Simulation summary

r2SCAN+D3(BJ) run on 1T-NbS2, point defect Cu_Nb, site fraction 1/9 finished: unit-cell edge length a = 3.424 Å, cell parameter along the c axis = 5.810 Å, average distance from the dopant site to its 6 nearest neighbors = 2.516 Å, per-atom volume change ΔV/V0 = 1.524 %
PBEsol run on tetragonal Yb2FeS4 (ytterbium iron sulfide) [I41/amd], point defect Ag_Fe, site fraction 1/4 finished: unit-cell edge length a = 7.578 Å, cell parameter along the c axis = 10.75 Å, per-atom volume change ΔV/V0 = 1.530 %
r2SCAN run on Ag5In3 [Cmmm] finished: unit-cell edge length a = 8.293 Å, lattice parameter b = 8.578 Å, cell parameter along the c axis = 4.332 Å
r2SCAN run on rhombohedral intermetallic WCo [R-3m] finished: unit-cell edge length a = 2.689 Å, cell parameter along the c axis = 13.16 Å, mass per unit volume = 14.67 g cm⁻³, mean nearest-neighbour (NN) spacing = 2.688 Å, separation of the closest pair of atoms = 2.688 Å
r2SCAN+D3(BJ) run on trigonal TiPt2S5Se [P3m1], point defect Sb_Se, site fraction 1/4 finished: unit-cell edge length a = 3.534 Å, cell parameter along the c axis = 15.96 Å, average distance from the dopant site to its 3 nearest neighbors = 2.842 Å, per-atom volume change ΔV/V0 = -1.206 %
r2SCAN run on tetragonal TaNb2CrN2 (tantalum niobium chromium nitride) [P4/nmm], point defect Mn_Cr, site fraction 1/8 finished: unit-cell edge length a = 3.070 Å, cell parameter along the c axis = 15.48 Å, mean nearest-neighbor distance dNN of the dopant site = 1.972 Å, per-atom volume change ΔV/V0 = -0.120 %
r2SCAN run on TiNb3C2N2 [I4/mmm] finished: unit-cell edge length a = 4.409 Å, cell parameter along the c axis = 8.817 Å
r2SCAN run on triclinic Cd5Zn2Se3Te4 [P1], point defect Al_Cd (site 5 of 5), site fraction 1/10 finished: unit-cell edge length a = 4.426 Å, lattice parameter b = 9.843 Å, cell parameter along the c axis = 10.79 Å, average distance from the dopant site to its 4 nearest neighbors = 2.553 Å, per-atom volume change ΔV/V0 = -0.318 %